Simulation summary

Within HSE06+D3, ScSbSe3 (space group P21/m, monoclinic) ((001) plane strained biaxially by -0.8%) is found to have a first-shell Sc bond distance (max.) of 2.804 angstrom and an out-of-plane strain normal to (001) of 0.614 %.
Within r2SCAN meta-GGA, Sc2Cu6Ge (space group C2/m, monoclinic) (P = 3 GPa) is found to have a first-shell Sc bond distance (max.) of 3.390 angstrom and a (V − V_0)/V_0 of -2.300 %.